At the v2-sregTM level, the V<sub>Pt</sub><sup>0</sup> defect (next to 6 Pt and 6 Rh) in Pt<sub>5</sub>Rh<sub>3</sub> (space group No. 5) (32 atoms per supercell) shows a density of states within about 0.4 eV of the Fermi energy of 1.523 states/eV per atom.
According to PBEsol+D3, the V<sub>Cd</sub><sup>0</sup> defect (site 4 of 5) in ordered CdSe<sub>0.375</sub>Te<sub>0.625</sub> (space group No. 8) (32 atoms per supercell) (remark: doubtful: the moment doesn't fit the electron count, so bands are partly filled on this k-mesh) has a calculated largest energy gap near the Fermi level of 0.608 eV and a calculated gap between the highest occupied and lowest unoccupied levels of 0.000 eV.